Calculated properties

Formula & Case & Functional & Result \\
\hline
gaseous VS2⁻ & triplet, anion of: vanadium disulfide & ωB97X-D3(BJ) & V-S distance (center to ligand) 2.099 Å; S-V-S angle 137 degrees \\
gaseous V(SH)⁺ & quartet, cation of: (sulfanyl)vanadium & ωB97X-D3(BJ) & V-S distance 2.201 Å \\